MoWS₂Se₂ (space group P3m1, No. 156), phosphorus substitutional on sulfur (site 1 of 4), substituted fraction x = 1/12
functional: r²SCAN+rVV10
calculated gap between filled and empty levels: 0.000 eV

CoVSi (space group F4̄3m, No. 216), neutral antisite vanadium on the cobalt sublattice, supercell size: 24 atoms
functional: WC
calculated gap between filled and empty levels: 0.000 eV